DFT results

Crystal; System; Method; Remark; Zn 2p3/2 BE shift from the substrate signal [eV]
hydroxylated (0001) surface of wurtzite ZnO with 5.6 bridging OH groups per nm²; "surface Zn atom (bonded to 3 O, and to O of the adsorbate; 1.2 Å below the adsorbate-free surface's top heavy atom; one of 2 alike) beside intact adsorbed H2O2, coverage 0.92 per nm²"; PBEsol ΔSCF on r2SCAN+rVV10 geometries; "the slab has an unscreened polarization field; the slab's own field lowers the top's lines by roughly 0.2 eV against the substrate's; at best metastable, as a reacted form is lower; a bond of the surface opens"; 0.06